- Ga5P4As [Imm2]: RPBE directionally averaged hole effective mass (harmonic mean) 0.192 m_e
- TaVO5 [Pm], with the lattice vectors of TaNbO5: DFT (LDA) (remark: doubtful) directionally averaged hole effective mass (harmonic mean) 2.506 m_e
- BiVSe4 [Cmcm]: DFT-r2SCAN directionally averaged hole effective mass (harmonic mean) 1.017 m_e
- YSc2InN4 [P4mm], under an applied pressure of 5 GPa: DFT-PBE directionally averaged hole effective mass (harmonic mean) 0.392 m_e
- rock-salt KBr [Fm-3m], under an applied pressure of 2 GPa: DFT (LDA) directionally averaged hole effective mass (harmonic mean) 0.965 m_e
- monoclinic K2SnBr6, -1% (001) biaxial strain: DFT-r2SCAN (remark: doubtful) directionally averaged hole effective mass (harmonic mean) 3.510 m_e
- PbZnS2 [P-4m2]: DFT-r2SCAN directionally averaged hole effective mass (harmonic mean) 0.608 m_e
- HfSiC2 [P3m1], -1.5% biaxial (11-20) strain at constant perpendicular cell length: DFT-PBE (remark: doubtful) directionally averaged hole effective mass (harmonic mean) 0.792 m_e
- ordered Zr0.75Ti0.25O2 [Amm2]: SCAN (remark: doubtful) directionally averaged hole effective mass (harmonic mean) 1.700 m_e
- Au2PbS3 [Cc], uniaxial [010] strain of +0.5%: DFT-PBE directionally averaged hole effective mass (harmonic mean) 0.382 m_e
- BaCaTi2O6 [Amm2], +1% biaxial strain in the (001) plane: DFT-PBE directionally averaged hole effective mass (harmonic mean) 1.351 m_e, strain energy E_s 2.260 meV/atom, average in-plane stress (tensile positive) 3.092 GPa
- GeCr2SiTe6 [R3]: rVV10 directionally averaged hole effective mass (harmonic mean) 0.753 m_e, G_VRH 17.37 GPa, VRH Young's modulus 44.09 GPa, stiffness matrix element C11 91.83 GPa, stiffness matrix element C12 24.31 GPa, stiffness matrix element C13 15.26 GPa
- otavite (CdCO3) [R-3c], +0.75% (10-10) biaxial strain: DFT-PBEsol (remark: doubtful) directionally averaged hole effective mass (harmonic mean) 1.657 m_e
- Sr2HfZrO6 [P4/m], with the lattice vectors of Sr2HfTiO6: DFT-r2SCAN directionally averaged hole effective mass (harmonic mean) 1.236 m_e
- KInF4 [I4/mcm]: DFT-PBE (remark: doubtful) directionally averaged hole effective mass (harmonic mean) 3.817 m_e
- Pb2SnZrO6 [P4/mmm]: DFT-r2SCAN (remark: doubtful) directionally averaged hole effective mass (harmonic mean) 0.551 m_e